DFT results

| Crystal | Symmetry | System | Method | Remark | Surface energy γ [J m-2] |
|---|---|---|---|---|---|
| BaSr3In6Ga2Ge15(3-1-21) surface | R3, #146 | - | r2SCAN | perhaps lowered by a distortion | 0.72 |
| Cu5CdSn2Te4Se4(102) surface | P-42m, #111 | - | PBEsol | - | 0.42 |
| Be2TeSe | P-4m2 | (100) surface | r2SCAN+rVV10 | - | 0.60 |
| Cu3TeS2(011) surface | Imm2, #44 | - | r2SCAN | - | 0.42 |
| Ti2NbPt3Al2Ge(031) surface | Imm2, #44 | - | r2SCAN | - | 1.73 |
| YbCu2Al(0001) surface | P6_3/mmc, #194 | - | r2SCAN | - | 1.06 |
| MgAl4Te7(01-1) surface | P1, #1 | - | r2SCAN | - | 0.36 |
| Ni8BeGe3(001) surface | Pm, #6 | treated as non-magnetic | r2SCAN | - | 1.69 |
| NaAlSi8(CN2)6N8(001) surface | P2, #3 | - | r2SCAN | - | 0.82 |
| W2MoTc(211) surface | Fm-3m, #225 | - | PBEsol | - | 3.39 |
| zirconium tritelluride (ZrTe3) | Cmcm, #63 | (021) facet | r2SCAN+D4 | - | 0.18 |
| Zr5Ge3(11-22) surface | P6_3/mcm, #193 | - | r2SCAN | - | 1.80 |
| HfZrOsPdSb2(100) surface | Pmm2, #25 | - | r2SCAN | - | 1.85 |
| AgAlSi2As2P2(110) surface | P-4, #81 | - | r2SCAN | - | 0.93 |
| orthorhombic dicobalt phosphide(101) surface | - | - | r2SCAN | - | 1.85 |
| Nb6InSb(201) surface | Pm-3, #200 | - | PBEsol | - | 2.13 |
| CsW(O2)F5(100) surface | C2, #5 | - | r2SCAN+rVV10 | - | 0.16 |
| WMo2Tc3Al(001) surface | P4/nmm, #129 | - | r2SCAN | - | 2.62 |
| Sr21La6O26(001) surface | Immm, #71 | - | r2SCAN | - | 0.43 |
| ZrPt3(10-11) surface | R-3m, #166 | - | r2SCAN+rVV10 | - | 2.50 |
| Ca3V2O8 | C2/m | (310) surface | r2SCAN | - | 0.72 |
| CsScP2Se6 | P312 | (0001) surface, another cut | r2SCAN | perhaps lowered by a distortion | 0.39 |
| Ag2PdO3 | Imma | (121) surface | r2SCAN | - | 0.35 |
| ZrTi2(310) surface | C2/m, #12 | - | r2SCAN | - | 1.90 |